clean tungsten (110) surface, FC6H4NH2 adsorbed, surface cell area 1.13 nm² by transition-state theory on optB88-vdW//r²SCAN+rVV10 (remark: not checked against measurements) -> Arrhenius E$_a$ for molecular desorption at 250 °C 2.79 eV, log10(k$_{des}$/s⁻¹) for molecular desorption at 150 °C -13.7, log10(k$_{des}$/s⁻¹) for molecular desorption at 250 °C -7.3, log10(k$_{des}$/s⁻¹) for molecular desorption at 350 °C -3.0, log10(k$_{des}$/s⁻¹) for molecular desorption at 450 °C 0.1
amorphous Si3N4 with 4.3 NH2 and 4.3 NH per nm², tetrakis(dimethylamido)molybdenum adsorbed on a full inhibitor layer of acetic acid (bound by AcOH + NH2* → C2H3O2* + NH3; 4.3 per nm²), 1.16 nm² cell by transition-state theory on optB88-vdW//r²SCAN+rVV10 (remark: not checked against measurements; one patch of a glass that a learned potential made; the slab has a lower form; with estimated vibrations) -> Arrhenius E$_a$ for molecular desorption at 250 °C 0.83 eV, log10(k$_{des}$/s⁻¹) for molecular desorption at 150 °C 8.8, log10(k$_{des}$/s⁻¹) for molecular desorption at 250 °C 10.7, log10(k$_{des}$/s⁻¹) for molecular desorption at 350 °C 11.9
amorphous Al$_2$O$_3$ surface with an OH density of 7.2 nm⁻², tris(dimethylamino)(methyl)silane adsorbed, surface cell area 1.11 nm² by transition-state theory on HSE06-D3(BJ)//r²SCAN+rVV10 (remark: not checked against measurements; one patch of a glass that a learned potential made; the slab has a lower form) -> Arrhenius E$_a$ for molecular desorption at 250 °C 0.94 eV, log10(k$_{des}$/s⁻¹) for molecular desorption at 150 °C 10.3, log10(k$_{des}$/s⁻¹) for molecular desorption at 250 °C 12.5
amorphous SiO$_2$ surface with an OH density of 4.1 nm⁻², Hf(NO3)4 adsorbed on a full inhibitor layer of (dimethylamino)trimethylsilane (bound by SiMe3(NMe2) + H* → SiC3H9* + C2H7N; 2.8 per nm²), less one molecule per cell,, surface cell area 1.45 nm² by transition-state theory on r²SCAN+rVV10 (remark: not checked against measurements; one patch of a glass that a learned potential made; the slab has a lower form; with estimated vibrations) -> Arrhenius E$_a$ for molecular desorption at 250 °C 1.01 eV, log10 of the prefactor of molecular desorption in s⁻¹ at 250 °C 20.1, log10(k$_{des}$/s⁻¹) for molecular desorption at 150 °C 8.1, log10(k$_{des}$/s⁻¹) for molecular desorption at 250 °C 10.4, log10(k$_{des}$/s⁻¹) for molecular desorption at 350 °C 12.0
amorphous HfO2 with 6.7 OH per nm², Mo(C6H6)2 adsorbed, 1.19 nm² cell by transition-state theory on optB88-vdW//r²SCAN+rVV10 (remark: not checked against measurements; a structure isn't fully relaxed; one patch of a glass that a learned potential made) -> Arrhenius E$_a$ for molecular desorption at 250 °C 1.12 eV, log10(k$_{des}$/s⁻¹) for molecular desorption at 150 °C 3.1, log10(k$_{des}$/s⁻¹) for molecular desorption at 250 °C 5.7, log10(k$_{des}$/s⁻¹) for molecular desorption at 350 °C 7.4, log10(k$_{des}$/s⁻¹) for molecular desorption at 450 °C 8.6
clean molybdenum (110) surface, MoO2Cl2 adsorbed on a full inhibitor layer of butyl(dimethylamino)dimethylsilane (bound by SiMe2(nBu)(NMe2) → SiC8H20N* + ½ H2; 2.0 per nm²), surface cell area 1.54 nm² by transition-state theory on rev-vdW-DF2//r²SCAN+rVV10 (remark: not checked against measurements; the adsorbed precursor is ionized, so this holds only at about one per cell; with estimated vibrations) -> Arrhenius E$_a$ for molecular desorption at 400 °C 0.84 eV, log10(k$_{des}$/s⁻¹) for molecular desorption at 250 °C 8.3, log10(k$_{des}$/s⁻¹) for molecular desorption at 400 °C 10.2, log10(k$_{des}$/s⁻¹) for molecular desorption at 550 °C 11.3
wurtzite-type CoO(0001) surface with a bridging OH coverage of 5.7 nm⁻² (model of the native oxide of Co), MoCl5 adsorbed on a full inhibitor layer of acetic acid (bound by AcOH + OH* → C2H3O2* + H2O; 5.7 per nm²), surface cell area 1.40 nm² by transition-state theory on optB88-vdW//r²SCAN+rVV10 (remark: not checked against measurements; its electronic state is in doubt; the adsorbed precursor is ionized, so this holds only at about one per cell; this method nearly closes the oxide's gap; with estimated vibrations) -> Arrhenius E$_a$ for molecular desorption at 400 °C 0.97 eV, log10(k$_{des}$/s⁻¹) for molecular desorption at 250 °C 7.2, log10(k$_{des}$/s⁻¹) for molecular desorption at 400 °C 9.3, log10(k$_{des}$/s⁻¹) for molecular desorption at 550 °C 10.6
clean TiN(100) surface, bis(cyclopentadienyl)ruthenium adsorbed on a full inhibitor layer of ethanol (bound by EtOH → C2H5O* + ½ H2; 6.7 per nm²), surface cell area 1.78 nm² by transition-state theory on optB88-vdW//r²SCAN+rVV10 (remark: not checked against measurements; with estimated vibrations) -> Arrhenius E$_a$ for molecular desorption at 250 °C 0.50 eV, log10(k$_{des}$/s⁻¹) for molecular desorption at 150 °C 10.3, log10(k$_{des}$/s⁻¹) for molecular desorption at 250 °C 11.5, log10(k$_{des}$/s⁻¹) for molecular desorption at 350 °C 12.2